Calculated properties

WC run on MoZn2O4 in C2/c, No. 15, uniaxial strain ∥ [010]: +2.4%, transverse dimensions constant finished: calculated band gap = 0.70 eV
HSE12 run on Al2Ti2O7 in C2/c, +0.75% uniaxial strain along [001] finished: calculated band gap = 5.82 eV
r2SCAN meta-GGA run on InHOSe in P21/m, No. 11 finished: calculated band gap = 1.28 eV
HSE06 hybrid DFT run on Lu3AlO in Pm-3m finished: calculated band gap = 0.00 eV